DFT results

Task: estimate the DFT-r2SCAN result for Ni3RhPt3 [R-3, No. 148].
Answer: volume 13.3 Å^3/atom

Task: estimate the DFT-r2SCAN result for MnRh4Ga3 [R-3m, No. 166].
Answer: magnetic moment per atom 0.58 Bohr magnetons per atom